MgCrSi<sub>4</sub>O<sub>10</sub> (P4/ncc) was studied in LDA+U, where its highest spin magnetic moment among all atomic sites equals 3.673 μ_B. C<sub>2</sub>H<sub>6</sub>Se<sub>6</sub> (P2<sub>1</sub>/c) (uniaxially strained by -1.5% along [010], zero transverse strain) was studied in PET-OMAD-S+D3(BJ) (machine-learned potential) (remark: doubtful: it relaxed to a cell whose proportions differ from the given one's by over 8%), where its strain energy per atom equals 0.330 meV/atom and its stress along the uniaxial loading direction (positive for tension) equals -0.461 GPa.